First-principles data

Sc₅Bi₃ (Pnma) / r²SCAN / saturation magnetization 0.083 T / spin polarization at E_F -10 %
GaAl (C2/m) / r²SCAN / ε_2 at 3 eV excluding the intraband (Drude) term 4.4 / ε_2 at 5 eV excluding the intraband (Drude) term 0.93
Tm2S3 (R-3c) / r²SCAN / average Bader charge of Tm 2.01 e / average Bader charge of S -1.34 e
HfCu₅Zn₇ (Imm2) / r²SCAN / dip position in the reflection spectrum 400 nm / dip reflectance 46 %
C₂₀H₂₂N₄O₆ (P-1) / r²SCAN+rVV10 / per-atom electron population of the occupied N(2p) states 2.7 / normalized first moment of the occupied N 2p projected density of states about the VBM -5.78 eV
Zn₇In₆ (R-3m) / r²SCAN / ε_2 at 3 eV excluding the intraband (Drude) term 8.1 / ε_2 at 5 eV excluding the intraband (Drude) term 1.5
Ca₁₁Re₄O₂₄ (I4₁) / r²SCAN / net spin moment with SOC 1.86 μB per formula unit
Li3Ni3IO8 (R-3m) / r²SCAN+U / theoretical band gap E_g 1.6 eV